Computed values

r²SCAN run on Ir₃HfMg₂ in Cmmm finished: g(E_F) = 0.26 per eV per atom
r²SCAN run on Sc₆As₂P₃Se in C2/m finished: g(E_F) = 0.18 per eV per atom
r²SCAN run on NiRhPdSn in I-4m2 finished: g(E_F) = 0.65 per eV per atom
r²SCAN run on Mg3PtAl3Si2 in P-62m finished: g(E_F) = 0.19 per eV per atom
r²SCAN run on AlZn₅Ni₆ in P2/m finished: g(E_F) = 0.29 per eV per atom
r²SCAN run on W₂NbSi₆ in C222 finished: g(E_F) = 0.22 per eV per atom
r²SCAN run on UCrOSe₂ in C2/m finished: g(E_F) = 0.63 per eV per atom
r²SCAN run on Ir₃TbB₂ in P6/mmm finished: g(E_F) = 0.28 per eV per atom